{"formula": "NbMoSn4", "sg": "I4/mcm", "xc": "HSE06 hybrid DFT", "DOS near EF (about ±0.4 eV) [states/eV per atom]": 0.447, "G_Hill [GPa]": 73.41, "isotropic Young's modulus in the Voigt–Reuss–Hill (VRH) scheme [GPa]": 183.2, "C11 [GPa]": 211.7, "C12 [GPa]": 62.83, "C13 [GPa]": 72.26}